r2SCAN gives Cu_i at the Ga-terminated core of the 30° Shockley partial in gallium monoarsenide (F4̄3m) (Burgers vector 1/6⟨112⟩, line along ⟨110⟩, glide plane (111), core structure: glide set, with its core atoms paired along the line, one defect per 16.0 Å of line) (remark: this method missed its lab check in Si; includes the potential of a charged line, which depends on the cell) a defect–dislocation interaction energy, attraction counted as positive, Fermi energy 0.18 eV above the valence band edge of 0.65 eV and a defect–dislocation interaction energy, attraction counted as positive, Fermi energy 0.88 eV above the valence band edge of 0.65 eV.

ωB97M-V//r²SCAN+rVV10 with a CCSD(T) cluster correction predicts that the etch step (*N)SiF3 + H2O(g) + H2O(g) → *NH + H2O(g) + SiF3(OH)(g) (H2O breaking the last Si-N back bond, with a second H2O as the proton's relay; once the site has reacted with 2 HF; the site also has a dative bond) on β-Si₃N₄(0001) surface with 6.0 NH₂ and 6.0 NH groups per nm² (A = 1.50 nm² per surface cell) (remark: not checked against measurements; other bonds change too; the by-product is still bonded; the reference surface relaxed to a lower form) has a ΔE from separated reactants to adsorbed products, prior to desorption of -1.54 eV and a combined desorption energy of the two gas-phase products of 1.28 eV.

rev-vdW-DF2 on r²SCAN+rVV10 geometries gives one Fe atom on suspended single-layer h-BN with a double vacancy (remark: the same calculation in r2SCAN+rVV10 missed its lab check) a binding energy at the most stable site, relative to the free atom (positive = bound) of 7.42 eV, an energy at the penetration transition state, referenced to the free atom of -7.20 eV, an energy relative to an adatom on the pristine sheet at its deepest site of -7.13 eV and a transition-state energy for passing through the sheet, relative to an adatom on the pristine sheet of -6.91 eV.

r²SCAN+rVV10 gives a surface Si atom (bonded to 3 Si, and to Hf of the adsorbate; 0.3 Å below the adsorbate-free surface's top heavy atom) beside the adsorbed product of the step Hf(NEtMe)4 → Hf(NEtMe)3* + NEtMe* on clean Si(100)-p(2×2) surface with asymmetric dimers (adsorbed at a surface density of 0.85 × 10¹⁴ per cm²) (remark: the product may have lower forms) a min. Si-Si bond distance of 2.35 Å, a longest Si-Si bond distance of 2.39 Å and a surface–adsorbate Si–Hf bond length of 2.66 Å.

r2SCAN gives an unsupported (111) film with a thickness of 0.66 nm, made of zirconium(III) nitride (Fm3̄m) (5-atomic-layer slab, Zr termination on both surfaces, 300 K, current ∥ [101̄], atomic-sphere projection) (remark: magnetic here, unlike the bulk, perhaps spuriously) a fraction of the ballistic conductance carried by layer 1 from the top (Zr) of 38.5 %, a fraction of the ballistic conductance carried by layer 2 from the top (N) of 4.7 % and a fraction of the ballistic conductance carried by layer 3 from the top (Zr) of 13.7 %.

DD-r²SCAN predicts that H at an interstitial site (Hᵢ) in α-quartz silicon(IV) oxide (P3₂21) (energetically preferred configuration in each charge state) (remark: not checked against measurements) has a V_rel (q = +1, E_F = VBM) of -1.7 Å3, a relaxation volume for q = +1, E_F at the CBM of 19.0 Å3, a rate of change of the formation energy with equibiaxial tensile strain in (001), charge +1, Fermi level at the top of the valence band of 12 meV/%, a dE_f/dε for uniaxial stress ∥ [100] (ε > 0 in tension, q = +1, E_F = E_VBM, min. over orientations) of -6 meV/% and a maximum strain derivative of the defect formation energy over orientations, uniaxial tension along [100], charge state +1, Fermi level at the VBM of 11 meV/%.

r²SCAN+rVV10 gives the reaction SiCl3CH3(g) → SiCl2CH3* + Cl* (dissociative adsorption) at two neighbouring atoms of a step's edge (bare Si and bare Si) on stepped 4H-SiC(0001̄) surface with bilayer steps, H-terminated except at the reaction site (lateral cell area of 2.62 nm²) (remark: not checked against measurements; a structure isn't fully relaxed; its electronic state is in doubt) an E_ads before reaction (negative = bound) of -0.42 eV and a reaction energy relative to the separated reactants of -2.80 eV.

transition-state theory on r²SCAN+rVV10 gives one N2 molecule in vitreous HfSiO₄ (at one supercell's bottleneck, with a closest N–O contact of 2.42 Å and its centre 1.55 Å from the nearest atom of the empty host) (remark: not checked against measurements; a learned potential made the glass; bonds of the glass change; what the saddle joins is unconfirmed; the top is approximate, as no saddle converged; uncertain by an order of magnitude or more; a real film may be far more permeable) a log10 of that cell's dilute-gas permeability in mol/(m s Pa) at 25 °C of -46.7, a log10 of that cell's dilute-gas permeability in mol/(m s Pa) at 200 °C of -34.9, a log10 of that cell's dilute-gas permeability in mol/(m s Pa) at 400 °C of -28.9 and a log10 of that cell's dilute-gas permeability in mol/(m s Pa) at 900 °C of -22.7.

harmonic transition-state theory on r²SCAN+rVV10//rev-vdW-DF2 gives the surface reaction CHCC_ads → CH_ads + C2_ads at the Al/Co-terminated (110) surface of CoAl (remark: the same calculation in rev-vdW-DF2 missed its lab check on barriers; the program warned about an electronic state; the energy of spin polarization is rev-vdW-DF2's; the barrier may be too low, as DFT didn't follow the whole path; the slab's lower magnetic state isn't used) a common logarithm of the rate constant of the back reaction in s⁻¹ per site, at 300 °C and unit coverages of 5.4.

PBEsol ΔSCF on r²SCAN+rVV10 geometries gives a Cl atom (bonded to Al) of intact adsorbed AlCl3 on pristine ruthenium (0001) substrate (adsorbed at a surface density of 0.99 × 10¹⁴ per cm²) (remark: its lab check passed, but had no case like this; at best metastable, as a reacted form is lower) a Cl 2p3/2 binding energy (referenced to the Fermi level, calibrated to one measured line) of 198.20 eV.

LAK predicts that interstitial H in a stack of amorphous Al2O3 between Mo(110) electrodes (1.3 Å from the electrode's outer plane at interface 1, 8.9×10¹³ per cm²) (remark: one site in one model; only its sign was checked against measurements) has a change in electron barrier height, ΔΦ_B,n (positive = higher EWF) of 0.01 eV.

PBE0-D3(BJ)//ωB97X-D3(BJ) predicts that the homogeneous gas-phase silylation step MoOCl₄ + Si₂Cl₆ → MoO(SiCl₃)Cl₃ + SiCl₄ (remark: not checked against measurements) has a H(products) − H(reactants) at 298 K of -47.3 kJ mol⁻¹.

r2SCAN predicts that substitutional aluminum (Al_Zn) with additional hydrogen near the a-Al₂O₃/a-InGaZn₄O₇ heterointerface (2.3 Å into the a-InGaZn₄O₇ from interface 1) (remark: one site in one model; not checked against measurements) has an E_b(H) at E_F = E_V of a-InGaZn₄O₇ (vs. free H atom, E_b > 0 means bound) of 4.17 eV, an E_bind of H (isolated-atom reference, positive = stable against loss of the atom), E_F at mid-gap of amorphous InGaZn₄O₇ of 3.51 eV and a binding energy of H relative to a free H atom (positive if bound), Fermi level at the CBM of amorphous InGaZn₄O₇ of 2.85 eV.

optB88-vdW//rev-vdW-DF2 gives cyclo-[C(CHCH₃)CHCHCHCH] on Al-terminated RuAl(100) (remark: the same calculation in rev-vdW-DF2 missed its lab check on binding energies) a ΔG_ads (harmonic approximation, 200 °C, 10 Pa) of -1.27 eV, a ΔG_ads (harmonic approximation, 300 °C, 10 Pa) of -0.98 eV and a ΔG_ads (harmonic approximation, 400 °C, 10 Pa) of -0.69 eV.

PBEsol gives bcc-Mo bicrystal, asymmetric Σ23 (5 1̄4 3)/(5̄ 1̄3 6), 40.5°, with C interstitial at the boundary (stability rank 25 (of 82 sites, from the most stable down) by ML interatomic potential, 0.66 solute atoms per nm² of area) (remark: not checked against measurements) a solute segregation energy with respect to the most stable solute site in bulk Mo (negative for attraction) of -1.60 eV.

PBEsol ΔSCF on HSE06 geometries gives an O atom (bonded to 1 H at 0.98 Å, 1 Ga at 1.88 Å and 1 Zn at 2.02 Å; bonded to the added H; 2.2 Å into the amorphous InGaZnO4 from the interface) at Si on Ga's site with added H (charge +2; 2.2 Å into the amorphous InGaZnO4 from the interface) in a stack of amorphous Al₂O₃ film on amorphous InGaZnO₄ (remark: atoms' shifts narrowly missed their lab check; one small model of the interface; includes a wider rearrangement of the stack) an O 1s core-level shift with respect to the mean binding energy in the interior of a-InGaZnO₄ without the defect of 1.61 eV, an initial-state (IS) core-level shift ΔE_IS of O 1s, with the mean binding energy inside the defect-free amorphous InGaZnO₄ taken as zero of 0.70 eV and a final-state contribution to the O 1s core-level shift relative to the mean line inside defect-free amorphous InGaZnO₄ of 0.91 eV.

r²SCAN+rVV10 predicts that Si2H6 adsorbed on amorphous Al₂O₃ with 7.2 OH per 100 Å² of surface (slab cell with a surface area of 1.11 nm²) (remark: includes a surface proton's move; one patch of a glass that a learned potential made; the slab has a lower form) has a dipole moment change per cell upon adsorption (positive end outward = positive) of -0.04 e Å, a ZPE correction to E_ads of 0.07 eV and a ΔS_ads (harmonic, 250 °C, 1 bar) of -148 J/(mol K).

B2GP-PLYP-D3(BJ)//ωB97X-D3(BJ) predicts that the gas-phase EI fragmentation SnCl₃(OH) + e⁻ → [SnCl₂(OH)]⁺ + Cl + 2e⁻ (remark: not checked against measurements) has a 0 K thermochemical threshold energy of 12.02 eV.

PBE0-D3(BJ) predicts that the gas-phase reaction CH3CHNH → CH3CN + H2 (remark: the same calculation in ωB97M-V missed its lab check on main-group barriers) has a ΔH‡ at 298 K for one step of 377.5 kJ mol⁻¹ and a transition-state entropy relative to reactants at 298 K and 1 bar, one step of 4 J/(mol K).

transition-state theory with Eckart tunneling on PW6B95-D3(BJ)//ωB97X-D3(BJ) predicts that the gas-phase silylation ScCp2Cl + SiH4 → Sc(SiH3)Cp2 + HCl (remark: not checked against measurements) has a log₁₀ of the rate coefficient in cm³ molecule⁻¹ s⁻¹ at 100 °C in the high-pressure limit of -36.6, a log₁₀ of the rate coefficient in cm³ molecule⁻¹ s⁻¹ at 200 °C in the high-pressure limit of -30.9, a log₁₀ of the rate coefficient in cm³ molecule⁻¹ s⁻¹ at 300 °C in the high-pressure limit of -27.5 and a log₁₀ of the rate coefficient in cm³ molecule⁻¹ s⁻¹ at 400 °C in the high-pressure limit of -25.2.

scalar-relativistic Hartree-Fock predicts that an isolated system of one neutral cadmium atom and one neutral bismuth atom (lowest state found, referenced to the free atoms) (remark: not checked against measurements; lacks spin-orbit coupling, which matters here) has a potential energy of interaction with the atoms 2 Å apart of 6.870 eV, a potential energy of interaction with the atoms 2.2 Å apart of 3.444 eV, a potential energy of interaction with the atoms 2.4 Å apart of 1.627 eV, a potential energy of interaction with the atoms 2.6 Å apart of 0.762 eV and a potential energy of interaction with the atoms 2.8 Å apart of 0.378 eV.

r2SCAN gives a pair of substitutional magnesium (replacing copper) and interstitial nitrogen atoms in copper (Fm3̄m) (2.00 Å pair in a 108-site cell, 4 host atoms common to both first shells, N–Cu coordination number 5) (remark: not checked against measurements) a binding energy of the complex (positive if association is favoured) of 0.394 eV.

PBEsol on r²SCAN+rVV10 geometries predicts that the 4-formula-unit perovskite SrTiO₃ cell containing 1 Y in place of Ti and 1 H on interstitial sites (lowest-energy config. found, stress = 0, SG P1, pseudocubic a ≤ b ≤ c) (remark: this method missed its lab check) has an optical dielectric constant along the a axis of 5.33, a high-frequency dielectric constant along b of 4.89 and an ε_∞ along c of 4.89.

DD-RSH-CAM gives Ru on Sr's site in cubic SrTiO3 (Pm-3m) (remark: a charge may not be stable; a further charge may be stable) a lowest thermodynamically stable charge state of -2 e.